DFT results

tetragonal TbCuSb$_{2}$ (P4/nmm) / RPBE (remark: +1.91 eV on another face) / adsorption energy of H less that of Cl by RPBE 1.35 eV